{"formula": "LiAgCrO4", "sg": "I-4, no. 82", "xc": "vdW-DF2", "mean atomic volume [A^3/atom]": 15.6}